1. A15 Nb$_{3}$Al, Ag atom occupying an Al lattice site, 1 in 8: r2SCAN+SOC density of states within about 0.4 eV of the Fermi level 1.150 states/eV per atom